First-principles data

Mo (Im-3m), cleavage through a sheet of La on Mo sites in the (100) plane, 2.52 La per nm² or 1 per 4 primitive cells of the plane, neutral cell, cut between atomic planes 1.58 Å apart
functional: r²SCAN
remark: r2SCAN probably overstates the clean faces' magnetism
rigid decohesion energy at an opening of 0.25 Å: 0.358 J/m^2
rigid decohesion energy at an opening of 0.45 Å: 0.922 J/m^2
rigid decohesion energy at an opening of 0.65 Å: 1.567 J/m^2
rigid decohesion energy at an opening of 0.9 Å: 2.366 J/m^2
rigid decohesion energy at an opening of 1.4 Å: 3.669 J/m^2
rigid decohesion energy at an opening of 2.2 Å: 4.933 J/m^2